DFT results

* TlBa2AlS4 in Pnma, (011) surface: HSE06, with the vacuum from r2SCAN+rVV10 IP (HSE06, most stable facet) 5.95 eV
* rhombohedral Ac2O3 in R-3c, (01-12) surface plane: HSE06, as a correction to r2SCAN IP (HSE06, most stable facet) 4.26 eV, electron affinity χ calculated with HSE06 -0.08 eV
* orthorhombic Cs7SbTe2 in Immm, (1 0 1) surface plane: HSE06, as a correction to r2SCAN+rVV10 IP (HSE06, most stable facet) 1.80 eV, electron affinity χ calculated with HSE06 0.81 eV
* monazite-type LaAsO4 in P21/c, (110) surface: HSE06, with the vacuum from r2SCAN IP (HSE06, most stable facet) 8.45 eV
* AcPS in Pnma, (001) surface: HSE06, as a correction to r2SCAN+rVV10 (remark: about 1.5 eV less on a face of like energy) IP (HSE06, most stable facet) 5.04 eV, electron affinity χ calculated with HSE06 4.17 eV
* wurtzite SiC, (10-10) surface plane: HSE06, as a correction to r2SCAN+rVV10 IP (HSE06, most stable facet) 6.14 eV, electron affinity χ calculated with HSE06 2.98 eV [lab value: SiC (6H, P63mc): electron affinity = 3.8 eV; SiC (cubic, F-43m): ionisation energy = 7 eV (photoemission threshold)]
* orthorhombic InNHF in P2_12_12_1, (1 0 0) surface plane: HSE06, as a correction to r2SCAN+rVV10 IP (HSE06, most stable facet) 7.54 eV, electron affinity χ calculated with HSE06 4.06 eV